Formula, System, Theory, Remark, Average length of the stretching bonds [angstrom], Cartesian spring constant between the bonded atoms along the internuclear axis [eV/Å²]
α-cristobalite SiO2(101) with 4.9 single silanols per nm², "band of the C-H stretch of CH bonded to two O (one mode per cell) at the reacting site after the step O-Ru(C5H5)* + HCOOH → O-Ru(O2CH)* + CpH (earlier: RuCp2 binds at O-H and loses Cp as CpH), 1.6 nm² cell", r²SCAN+rVV10, the product may have lower forms, 1.095, 29.6